First-principles data

| formula | symmetry | functional | remark | result |
|---|---|---|---|---|
| Y2TaReN6 | Pmn2_1 | DFT-r2SCAN | - | formation energy -1.13 eV per atom |
| RbMgP | P6_3/mmc | r²SCAN+rVV10 | - | density 2.65 g/cm³; energy above competing phases 160 meV/atom; cohesive energy 2.70 eV/atom |
| FeNi3Al2Si2 | P1 | DFT-r2SCAN | - | density 6.20 g/cm³; energy above competing phases 42 meV/atom; cohesive energy 4.88 eV/atom; states at Fermi level 0.26 per eV per atom |
| Y2Mg7S10 | Cm | DFT-HSE06 | - | calculated band gap 2.89 eV |
| LuPdSn | Pnma | DFT-r2SCAN | - | magnetic moment 0.00 μB per atom |
| LiAuS | Fddd | evGW0 | - | calculated band gap 2.58 eV |
| VW8Os | I4/mmm | DFT-r2SCAN | - | volume 15.5 Å³ per atom |
| ThGeS3 | Pnma | r²SCAN+rVV10 | - | density 5.04 g/cm³; energy above competing phases 176 meV/atom; cohesive energy 5.27 eV/atom |
| Cu3PS4 | Pmn21 | DFT-r2SCAN | - | electronic permittivity by r2SCAN 8.70 |
| WMoTe4 | P-3m1 | r²SCAN+D4 | - | magnetic moment 0.00 μB per atom |
| YRh3In2 | P-3m1 | DFT-r2SCAN | - | volume 17.4 Å³ per atom |
| MoIBr2 | Cmcm | r²SCAN+U+rVV10 | - | calculated least direct gap 2.51 eV |
| lutetium oxide hydroxide | Pmn2_1 | r²SCAN+rVV10 | - | formation energy -2.86 eV per atom |
| LiAuCl2 | R-3m | r²SCAN+rVV10 | - | magnetic moment 0.00 μB per atom |
| Cu2SiH2S4 | C2 | HSEsol | - | calculated least direct gap 3.10 eV; density 3.41 g/cm³; energy above competing phases 23 meV/atom |
| CsTaSe3 | P6_3mc | HSEsol | - | calculated least direct gap 0.56 eV; density 6.09 g/cm³; energy above competing phases 7 meV/atom |
| Lu5Ga3O12 | P-1 | DFT-HSE06 | - | magnetic moment 0.00 μB per atom |
| Li11P2S9Cl3 | P1 | HSE06, on r²SCAN+rVV10's cells | - | slope of the HSE06 band gap with pressure 16 meV per GPa; HSE06 gap's slope with the logarithm of the volume -0.46 eV |
| Ca2Ir2Al | C2/c | DFT-r2SCAN | - | density 7.83 g/cm³; energy above competing phases -51 meV/atom; cohesive energy 5.08 eV/atom; states at Fermi level 0.48 per eV per atom |
| RbFeMoF6 | I-4m2 | r²SCAN+U | - | magnetic moment 0.00 μB per atom |
| Cs2SbCl6 | Fm-3m | DFT-PBE | - | volume 34.6 Å³ per atom |
| HgSnF7 | P1 | optB86b-vdW | the magnetic order is undecided | magnetic moment 0.11 μB per atom |
| Be4AlS5 | I-4 | DFT-r2SCAN | - | magnetic moment 0.00 μB per atom |
| Ca2EuPt3P3 | P-62m | r²SCAN+rVV10 | the magnetic order is undecided | largest atomic moment 6.66 μB; magnetisation 0.43 T; size of the spin polarisation at Fermi level 35 %; lead of parallel spins over the best other order 2 meV per magnetic atom |
| Sb4H3Cl9 | Pm | r²SCAN+D4 | - | magnetic moment 0.00 μB per atom |
| TlAgOF2 | Pnma | DFT-r2SCAN | - | formation energy -1.27 eV per atom |
| YScS3 | Fddd | DFT-r2SCAN | - | volume 23.9 Å³ per atom |
| manganese(II) diarsenate | C2/m | a test of r²SCAN+U's magnetic order (no splitting calculated) | - | mean altermagnetic splitting in HSE06 0.000 eV |
| FeCr2N4 | Fd-3m | DFT-r2SCAN | - | density 5.22 g/cm³; energy above competing phases 318 meV/atom; cohesive energy 4.62 eV/atom; states at Fermi level 0.48 per eV per atom |
| LiCrCl3 | Cc | r²SCAN+U | - | magnetic moment 0.80 μB per atom |
| Na3MoF6 | Fm-3m | r²SCAN+U | the magnetic order is undecided | magnetic moment 0.30 μB per atom |
| Ti5In3 | P4/mmm | DFT-r2SCAN | - | largest atomic moment 0.73 μB; magnetisation 0.00 T; size of the spin polarisation at Fermi level 0.0 % |